| Compound | Space group | Case | Theory | Remark | Result |
|---|---|---|---|---|---|
| D022 Ga3Nb | - | - | BEEF-vdW | - | DOS near E_F (about ±0.2 eV) 0.158 states/eV per atom; mean magnitude of the group velocity on the Fermi surface 3.380 10⁵ m/s; unscreened plasma energy averaged over polarisation directions 2.249 eV; Drude plasma frequency for light polarized in the basal plane 2.204 eV; free-carrier plasma energy in the c direction 2.336 eV; ρ × λ (directional average) 46.03 10⁻¹⁶ Ω m² |
| HfKO3 | #12 | - | r²SCAN | - | calculated band gap 4.21 eV |
| ordered In1.5Al0.5S3 | #8 | +3.6% [100]/[010] shear strain | DD-r2SCANH | doubtful: the cells may differ in a second way, such as a distortion that only some of them made, so their differences needn't come from the stated change | calculated band gap 1.97 eV |
| AgAs2Ga3S2 | #115 | - | PBEsol | - | calculated band gap 0.15 eV |